First-principles data

## Ag₂SiSe₃ (space group Cc), at 1.5 GPa
DFT (PBEsol) results
mean atomic volume: 21.9 Å3/atom